DFT results

formula & space group & method & formation energy [eV/atom] \\
\hline
SbPO4 & Cmcm & PBEsol+D3 & -1.9 \\